DFT results

RPBE on r²SCAN geometries predicts that vacancy-assisted Pd migration in AlNi (space group Pm-3m, No. 221) (Al sublattice, paired with V_Al, rich limits at the elemental references or the onset of spontaneous vacancy formation, other compounds not considered) (remark: the same calculation in r2SCAN missed its lab check; an upper bound; diffusion in real samples may be far faster) has an activation energy of diffusion with equilibrium vacancies (Ni-rich) of 2.53 eV and an activation energy of diffusion with equilibrium vacancies (Al-rich) of 3.57 eV. transition-state theory on rev-vdW-DF2//r²SCAN+rVV10 gives the ligand transfer O* + SF4 → O-SF3* + F*, which hands F to a top W atom (originally bonded to 5 O) on m-WO<sub>3</sub>(001), clean surface (1.08 nm² slab cell) (remark: not checked against measurements; a higher saddle may lie on the way; a lower path may exist) a log10 of the rate of crossing the barrier in s⁻¹ (from the gas at 1 Torr, per free site, 150 °C) of -5.7, a log10 of the rate of crossing the barrier in s⁻¹ (from the gas at 1 Torr, per free site, 250 °C) of -4.6, a log10 of the rate of crossing the barrier in s⁻¹ (from the gas at 1 Torr, per free site, 350 °C) of -3.8, a log10 of the rate constant of crossing the barrier in s⁻¹ (from the adsorbed state, 150 °C) of -2.0, a log10 of the rate constant of crossing the barrier in s⁻¹ (from the adsorbed state, 250 °C) of 0.7 and a log10 of the rate constant of crossing the barrier in s⁻¹ (from the adsorbed state, 350 °C) of 2.6. r2SCAN predicts that oxygen migration along a Σ5 [001](210) symmetric tilt grain boundary of bcc-Mo (remark: this method missed its lab check) has a migration barrier of the interstitial O (along [001]) of 0.82 eV and a migration barrier of the interstitial O (along [1-20]) of 1.74 eV. r2SCAN gives wurtzite-type AlN with lanthanum substituted on 16.7% of the cation sites ((0001) layer biaxially strained by -2%, one quasi-random Al<sub>40</sub>La<sub>8</sub>N<sub>48</sub> structure, one polar domain) (remark: not checked against measurements) an elastic constant C11 of 307 GPa, an elastic constant C12 of 153 GPa, an elastic constant C13 of 109 GPa, an elastic constant C33 of 336 GPa and an elastic constant C44 of 75 GPa. r2SCAN gives a Ga antisite on the N site (Ga<sub>N</sub>) in wurtzite GaN (space group P6<sub>3</sub>mc, No. 186) (charge -2, atom: N with 4 Ga at 1.90 to 1.99 Å, 3.3 Å from the defect) a Bader charge of N (ground state) of -1.61 e and a change in the Bader charge of N (from the perfect crystal) of 0.00 e. r2SCAN gives H interstitial in amorphous In-Ga-Zn-O (In:Ga:Zn = 4:2:3) (sample #1 (168 atoms), Fermi level at the CBM, relative to ½H<sub>2</sub>) (remark: a learned potential made the glass; the activation energy is too high, to judge by measurements) a lowest formation energy plus long-range migration barrier (charge +1) of 0.10 eV. r²SCAN-D4//ωB97X-D3(BJ) predicts that the gas-phase DI process e⁻ + Ru(C<sub>2</sub>H<sub>4</sub>)(CO)<sub>2</sub> → 2e⁻ + Ru(CO)<sub>2</sub>⁺ + C<sub>2</sub>H<sub>4</sub> (remark: not checked against measurements) has a thermochemical threshold energy at 0 K of 9.33 eV. r²SCAN+rVV10 gives the etch step *Al + *NH2 + HF(g) + HF(g) → *Al-F + HF(g) + NH3(g) (HF turning NH2 into NH3, with a second HF as the proton's relay) on AlN(0001), with NH2 on three in four of the top Al atoms and NH3 on the rest (1.00 nm² cell) (remark: the polar slab has an unscreened field) a change in the cell's outward dipole (after the step, with any gaseous product gone, from the surface before the step) of -0.21 e Å. ωB97X-D3(BJ) gives the gas-phase insertion reaction of SiF<sub>2</sub> with Al(CH<sub>3</sub>)<sub>2</sub>Cl giving Al(SiF<sub>2</sub>CH<sub>3</sub>)(CH<sub>3</sub>)Cl a Al-C distance (reacting bond in the first reactant) of 1.94 Å, a Al-C Mayer bond order (reacting bond in the first reactant) of 1.10 and a Hirshfeld charge on the Al in the first reactant of 0.58 e. PBEsol on r²SCAN+rVV10 geometries predicts that defective BaTiO<sub>3</sub> in the perovskite structure with 1 O vacancy and 2 Ti-site Y per 8 f.u. (minimum-energy configuration among those sampled, fully optimized, P1 symmetry, a ≤ b ≤ c in pseudocubic notation) (remark: this method missed its lab check) has an optical permittivity along a of 5.10, an optical permittivity along b of 5.10 and an optical permittivity along c of 4.98. HSE06 on r²SCAN+rVV10 geometries gives an isolated slab with 6 metal-atom layers built from bulk ferroelectric Pca21 HfO<sub>2</sub> in the (100) orientation (P ∥ c, 2 H<sub>2</sub>O(ads) per face, 25 Å² cell) (remark: the same calculation in r2SCAN+rVV10 missed its lab check) a surface energy (mean of both faces, relative to the crystal and free H2O at 0 K) of 0.02 J/m² and an energy change from the bare film (per H2O taken up, negative if favorable) of -1.187 eV. HSE06-D3(BJ)//r²SCAN+rVV10 gives the reaction Si2H6(g) → Si2H5* + H* (dissociative adsorption; Si2H5 goes to the C atom and H to the Si atom) at the two atoms of one dimer (bare Si and bare C) on clean Si(001)-2×1 (2.36 nm² cell) (remark: not checked against measurements) an adsorption energy before reaction (negative if bound) of -0.68 eV and a reaction energy (from the separated reactants to the product) of -2.75 eV.